crystal & symmetry & case & functional & result \\
\hline
LaYSc6 & P-6m2 & Zr substituting for Sc (site 2 of 2), 16.7% Zr & DFT (LDA) & density of states within about 0.4 eV of the Fermi level 1.658 states/eV per atom \\
monoclinic NiYZn₃ & P2₁/m & - & DFT (PBEsol) & bulk modulus 91 GPa \\
tetragonal Au₄Pt₅ & I4/mmm & (110) surface, 12.0 Å thick & EAM (force field) & surface energy 0.52 J/m² \\
CaRuCoSi2 & I-4m2 & - & PET-OMat-S (machine-learned potential) & lowest optical phonon at the zone centre (negative if imaginary) 180.3 cm⁻¹ \\